Calculated properties

Within HSE06, the rubidium yttrium bromide Rb3YBr6 (space group R-3) is found to have a cell volume per atom of 42.3 Å³ per atom.
Within BEEF-vdW, the rubidium aluminum selenide RbAlSe2 (space group R-3m) is found to have an effective mass of electrons of 0.17 m0.